Calculated properties

When an O atom (neighbours In at 2.11 Å (which has 4 O), In at 2.11 Å (5 O), In at 2.24 Å (5 O); 2.19 Å from the defect) at an O vacancy holding one H (charge 0; as H on metal; the missing O was bonded to 2 In, 1 Ga and 1 Zn; nearest metals Zn at 1.9 Å, In at 1.9 Å, Zn at 2.7 Å, In at 2.7 Å and In at 3.5 Å) in In-Ga-Zn oxide (amorphous, 4:1:1 metal atomic ratio) is calculated with HSE06 on r²SCAN geometries (remark: not checked against measurements; a learned potential made the glass; it may ionize in a larger cell; this form is never the stable one in HSE06), the isotropic component of the ¹⁷O hyperfine tensor is -58.8 MHz, the ¹⁷O hyperfine principal value (smallest in magnitude) is -39.2 MHz, the ¹⁷O HFC tensor principal value of intermediate magnitude is -39.8 MHz and the ¹⁷O hyperfine coupling Azz (largest-magnitude principal value) is -97.4 MHz.

When an O atom (neighbours Ga at 1.92 Å (which has 5 O), In at 2.12 Å (6 O), In at 2.12 Å (4 O); 4.43 Å from the defect) at an O vacancy holding one H (charge 0; as H on metal; the missing O was bonded to 1 In and 2 Ga; nearest metals Ga at 1.6 Å, Ga at 1.7 Å, In at 2.9 Å, Ga at 3.1 Å and Ga at 3.2 Å) in amorphous In-Ga mixed oxide with a molar In-to-Ga ratio of 1:2 is calculated with r²SCAN (remark: not checked against measurements; a learned potential made the glass; this form is never the stable one in HSE06), the isotropic component of the ¹⁷O hyperfine tensor is -47.6 MHz, the ¹⁷O hyperfine principal value (smallest in magnitude) is -36.5 MHz, the ¹⁷O HFC tensor principal value of intermediate magnitude is -36.7 MHz and the ¹⁷O hyperfine coupling Azz (largest-magnitude principal value) is -69.6 MHz.